First-principles data

OH⁻ attack on the Si-O bond of Si(OH)3-OH in water, 1 further explicit water, etchant at 1 mol/L, associative path
functional: ωB97M-V/SMD//B3LYP-D4
remark: this method missed its lab check; with so few waters the barrier may be far off
gas-phase electronic term ΔE‡_gas of the Gibbs energy of activation at 25 °C: 19.9 kJ/mol
contribution of implicit solvation to the free energy of activation at 25 °C: 25.9 kJ/mol
ΔZPVE term in ΔG‡ (25 °C): -2.1 kJ/mol
thermal contribution to the activation enthalpy (excluding zero-point energy) at 25 °C: -2.8 kJ/mol
−TΔS‡ at 25 °C: 7.0 kJ/mol

oxidation of the Si-Si bond in the silicon cluster model Si(SiH3)F2-SiH3 by H2O2 in aqueous solution, explicit solvation by 6 extra waters, 1 molar etchant, oxidation in more than one elementary step
functional: ωB97M-V/SMD//B3LYP-D4
remark: this method missed its lab check
gas-phase electronic term ΔE‡_gas of the Gibbs energy of activation at 25 °C: 28.3 kJ/mol
contribution of implicit solvation to the free energy of activation at 25 °C: -21.5 kJ/mol
ΔZPVE term in ΔG‡ (25 °C): 0.8 kJ/mol
thermal contribution to the activation enthalpy (excluding zero-point energy) at 25 °C: -1.8 kJ/mol
−TΔS‡ at 25 °C: 58.4 kJ/mol

the aqueous cleavage of the Si-Cl bond of SiCl2(OH)-Cl by water (helped by HF), 3 further explicit waters, etchant at 1 mol/L, associative path
functional: ωB97M-V/SMD//B3LYP-D4
remark: this method missed its lab check; another of the molecules may react from a side branch more easily
gas-phase electronic term ΔE‡_gas of the Gibbs energy of activation at 25 °C: -12.4 kJ/mol
contribution of implicit solvation to the free energy of activation at 25 °C: -4.8 kJ/mol
ΔZPVE term in ΔG‡ (25 °C): 8.0 kJ/mol
thermal contribution to the activation enthalpy (excluding zero-point energy) at 25 °C: -1.8 kJ/mol
−TΔS‡ at 25 °C: 58.7 kJ/mol

breaking of the Si-N bond in a cluster model of SiCN, Si(OH)3-N(CH3)SiH3, on reaction with H3PO4 in the aqueous phase, microsolvated by 3 extra waters, 1 mol/L etchant, associative route
functional: ωB97M-V/SMD//B3LYP-D4
remark: this method missed its lab check; ωB97M-V's Si-N barriers are far below those from measured etch rates
gas-phase electronic term ΔE‡_gas of the Gibbs energy of activation at 25 °C: -119.5 kJ/mol
contribution of implicit solvation to the free energy of activation at 25 °C: 71.0 kJ/mol
ΔZPVE term in ΔG‡ (25 °C): 17.6 kJ/mol
thermal contribution to the activation enthalpy (excluding zero-point energy) at 25 °C: -5.8 kJ/mol
−TΔS‡ at 25 °C: 68.3 kJ/mol

scission of the Si–N bond of SiF2–NH in the SiNx ring cluster SiF2NH(SiH2NH)3 by HF accompanied by H3O⁺ in aqueous solution, 1 M pre-complexed etchant, +3 explicit H2O, associative route
functional: ωB97M-V/SMD//B3LYP-D4
remark: this method missed its lab check; another path, with a much lower barrier, may be taken instead; ωB97M-V's Si-N barriers are far below those from measured etch rates
gas-phase electronic term ΔE‡_gas of the Gibbs energy of activation at 25 °C: -74.5 kJ/mol
contribution of implicit solvation to the free energy of activation at 25 °C: 32.0 kJ/mol
ΔZPVE term in ΔG‡ (25 °C): 16.8 kJ/mol
thermal contribution to the activation enthalpy (excluding zero-point energy) at 25 °C: -1.4 kJ/mol
−TΔS‡ at 25 °C: 60.1 kJ/mol

reaction of the F⁻ anion with Zr(OH)F2–OZr(OH)3 (model compound for ZrO2) that cleaves the Zr–O linkage in water, with 3 extra explicit water molecules and 1 M etchant, route where the new group first attaches to the metal
functional: ωB97M-V/SMD//B3LYP-D4
remark: this method missed its lab check; the metal has fewer neighbors than in many solids, so may react far more easily than its film; the metal may hold too few waters; ωB97M-V's barriers on metals are below measured ones; forms with a further bridge, which can be much lower, were left out
gas-phase electronic term ΔE‡_gas of the Gibbs energy of activation at 25 °C: 52.0 kJ/mol
contribution of implicit solvation to the free energy of activation at 25 °C: 3.6 kJ/mol
ΔZPVE term in ΔG‡ (25 °C): 3.3 kJ/mol
thermal contribution to the activation enthalpy (excluding zero-point energy) at 25 °C: -2.8 kJ/mol
−TΔS‡ at 25 °C: 7.3 kJ/mol

Si-Cl bond cleavage in Si(SiH3)3-Cl (cluster model of halogen-etched Si) by aqueous OH⁻, etchant 1 mol dm⁻³, 1 additional explicit solvent water, direct route with no adduct
functional: ωB97M-V/SMD//B3LYP-D4
remark: this method missed its lab check; rough, as its top isn't a saddle; with so few waters the barrier may be far off
gas-phase electronic term ΔE‡_gas of the Gibbs energy of activation at 25 °C: -84.8 kJ/mol
contribution of implicit solvation to the free energy of activation at 25 °C: 64.9 kJ/mol
ΔZPVE term in ΔG‡ (25 °C): 6.5 kJ/mol
thermal contribution to the activation enthalpy (excluding zero-point energy) at 25 °C: 0.7 kJ/mol
−TΔS‡ at 25 °C: 41.2 kJ/mol

Si–Si cleavage step in silicon wet etching by aqueous OH⁻ with N(CH3)4⁺ (cluster model SiH(SiH3)(OH)-SiH3), 1 M pre-complexed etchant, +3 explicit H2O, associative route
functional: ωB97M-V/SMD//B3LYP-D4
remark: this method missed its lab check
gas-phase electronic term ΔE‡_gas of the Gibbs energy of activation at 25 °C: 55.3 kJ/mol
contribution of implicit solvation to the free energy of activation at 25 °C: 4.8 kJ/mol
ΔZPVE term in ΔG‡ (25 °C): -10.2 kJ/mol
thermal contribution to the activation enthalpy (excluding zero-point energy) at 25 °C: -2.9 kJ/mol
−TΔS‡ at 25 °C: 5.9 kJ/mol